crystal, symmetry, functional, heat of formation [eV per atom]
Mn2Ga3, P-3m1, PET-OMat-S (machine-learned potential), -0.11